Calculated properties

Task: estimate the HSE06 result for the V_O–Ga_Zr pair in monoclinic ZrO2 (P21/c) (charge +2, spin 1/2, on the O site with 3 Zr at a mean 2.09 Å, about C1 symmetry, nucleus: Zr with 7 O at 2.04 to 2.30 Å, 4.47 Å from the atom with the most spin).
Answer: C_Q(⁹¹Zr) -25.1 MHz, asymmetry parameter of the electric-field-gradient (EFG) tensor 0.38 and Voronoi atomic spin population ρ 0.001 electrons